formula & theory & vertical position of Ta above the clean surface's outermost atoms [angstrom] & Ta off-centering distance [angstrom] & nearest Ta–Ru separation [angstrom] & Ta Bader charge [e] & largest shift in a host atom's position [angstrom] \\
\hline
Ta_Ru defect 0.3 Å below the Ru(10-11) surface & rev-vdW-DF2 & -0.16 & 0.17 & 2.61 & 1.09 & 0.05 \\